Simulation summary

TASK gives a Si vacancy near the relaxed Si0.5Ge0.5(001)/SiO2 interface (4.9 Å into Si0.5Ge0.5 from interface no. 2, site having 2 Ge and 2 Si atoms as bonding partners) (remark: one site in one model; the defect moves or rebonds away from this site; its rebonding leaves an atom further out short of a bond; the same calculation in HSE06 missed its lab check) a thermodynamic charge transition level ε(0/-2) referenced to the Si0.5Ge0.5 valence band maximum of 0.09 eV.